Simulation summary

clean Ru(0001) surface, reaction Hf(OtBu)4 → Hf(OtBu)3* + OtBu* (Hf(OtBu)4 = tetrakis(tert-butoxo)hafnium) at a full inhibitor layer of bis(dimethylamino)dimethylsilane (bound by SiMe2(NMe2)2 → SiC6H17N2* + ½ H2; 1.9 per nm²), less one molecule per cell,, 1.57 nm² surface unit cell
functional: rev-vdW-DF2//r²SCAN+rVV10
remark: not checked against measurements
apparent barrier (transition state vs. separated reactants): 1.85 eV
activation barrier from the adsorbed state: 3.05 eV
change in transition-state energy on inhibition, inhibited minus uninhibited, most favourable site on each surface: 3.51 eV